Au substituting for Cd (site 1 of 5) in Cd5ZnSe6 (P1) (1 in 10) was studied in BEEF-vdW (remark: doubtful: it includes the strain energy of another functional's geometry), where its ΔE_sub equals 2.10 eV.
Within DFT-HSE06, fluorine incorporated on the oxygen sublattice (F_O) in Hf₃O (P6₃22) (1 out of 6) is found to have a ΔE_sub of 2.17 eV.
Within DFT-HSE06, carbon incorporated on the nitrogen sublattice (C_N) (site 5 of 6) in HfZr₄NbN₆ (P3m1) (1 out of 18) (remark: doubtful) is found to have a ΔE_sub of 0.83 eV.
La substituting for Ca in CaNbPd6 (P4/mmm) (1 in 4) was studied in DFT-HSE06 (remark: doubtful), where its ΔE_sub equals -1.13 eV.
Tantalum incorporated on the tungsten sublattice (Ta_W) in WTi₂SiC₄ (P3m1) (1 out of 4) was studied in MACE-MPA-0 (machine-learned potential), where its ΔE_sub equals -1.03 eV.
Within r2SCAN+D3(BJ)-ATM, antimony incorporated on the phosphorus sublattice (Sb_P) (site 1 of 4) in ordered In₀.₇₅Ga₀.₂₅P₀.₅As₀.₅ (R3m) (1 out of 12) is found to have a ΔE_sub of 0.64 eV.
Within DFT-PBEsol, phosphorus incorporated on the tellurium sublattice (P_Te) (site 6 of 6) in Cd₃Hg₂ZnTe₆ (P1) (1 out of 18) (remark: doubtful) is found to have a ΔE_sub of 1.16 eV.
Pd substituting for Cu in AgCu4Bi (F-43m) (1 in 16) was studied in DFT-HSE06, where its ΔE_sub equals -0.62 eV.
Within r2SCAN+rVV10+SOC, lanthanum incorporated on the titanium sublattice (La_Ti) in C15 TiCr₂ (1 out of 8) is found to have a ΔE_sub of 3.77 eV.
Phosphorus incorporated on the selenium sublattice (P_Se) in Te₂Se (R3m) (1 out of 16) was studied in r2SCAN+D3(BJ), where its ΔE_sub equals 1.34 eV.
Bromine incorporated on the oxygen sublattice (Br_O) (site 3 of 4) in SrBi₂O₄ (C2/m) (1 out of 16) was studied in r2SCAN+D3(BJ)-ATM, where its ΔE_sub equals 2.48 eV.
Gold incorporated on the aluminum sublattice (Au_Al) in chalcopyrite CuAlS₂ (I4̄2d) (1 out of 8) was studied in vdW-DF-cx (remark: doubtful: it includes the strain energy of another functional's geometry), where its ΔE_sub equals 3.89 eV.
Within DFT-r2SCAN, Be substituting for Pt in fluorite-type PtSn2 (Fm-3m) (1 in 8) is found to have a ΔE_sub of 2.42 eV.
Ge substituting for Pd in TiPd2 (I4/mmm) (1 in 18) was studied in DFT-r2SCAN, where its ΔE_sub equals -0.53 eV.
Within WC, Re substituting for Y in Y2BiO2 (I4/mmm) (1 in 10) (remark: doubtful: it includes the strain energy of another functional's geometry) is found to have a ΔE_sub of 8.58 eV.
La substituting for Sr (site 2 of 2) in Sr3Cu4As4 (P-3m1) (1 in 9) was studied in DFT (LDA) (remark: doubtful: it includes the strain energy of another functional's geometry), where its ΔE_sub equals -0.69 eV.
Au substituting for Ag (site 2 of 5) in SrLaAg10 (Pmmm) (1 in 20) was studied in r2SCAN+SOC (remark: doubtful: it includes the strain energy of another functional's geometry), where its ΔE_sub equals -0.51 eV.
Se substituting for As in B3As2Sb (I-4m2) (1 in 10) was studied in DFT-PBEsol (remark: doubtful), where its ΔE_sub equals 1.58 eV.
Vanadium incorporated on the silicon sublattice in zircon (ZrSiO₄) (1 out of 8) was studied in r2SCAN+rVV10, where its ΔE_sub equals 2.34 eV.
Within SevenNet-l3i5 (machine-learned potential), silicon incorporated on the germanium sublattice (Si_Ge) in Ag₂ZnGeTe₄ (I4̄) (1 out of 4) is found to have a ΔE_sub of -0.08 eV.
Within DFT-r2SCAN, zinc incorporated on the manganese sublattice (Zn_Mn) in MnFePd₃Ni₃ (P4mm) (1 out of 4) (remark: doubtful: it includes the strain energy of another functional's geometry) is found to have a ΔE_sub of 0.22 eV.
Within DFT-HSE06, sulfur incorporated on the nitrogen sublattice (S_N) (next to 2 Ge and 1 Hf) in HfGeN₂O (Cm) (1 out of 14) is found to have a ΔE_sub of 0.94 eV.
Within DFT-HSE06, tin incorporated on the indium sublattice (Sn_In) in Pd₂InSb (P6̄m2) (1 out of 8) is found to have a ΔE_sub of -0.13 eV.
Within DFT-r2SCAN, Nb substituting for Si in orthorhombic PtSi (Pnma) (1 in 16) is found to have a ΔE_sub of 1.38 eV.